| compound | symmetry | system | method | vacuum work function [eV] |
|---|---|---|---|---|
| CaPtP | P-6m2 | (11-20) surface, 10.0 Å film | r²SCAN+D3(BJ)+SOC | 4.04 |